(100) slab in vacuum with 8 cation layers cleaved from bulk rock-salt GaN (space group Fm-3m), (2×2) surface cell of 36 Å², 3 H2O adsorbed per side by r2SCAN+rVV10 (remark: not checked against measurements; it may have no barrier to the lower form; only metastable) → tensile surface stress along the 5.96 Å in-plane lattice vector (compression negative) 1.15 N/m, τ⊥ (surface stress normal to the 5.96 Å cell edge, tension positive) 0.59 N/m, absolute in-plane shear surface stress parallel to the 5.96 Å cell edge 0.02 N/m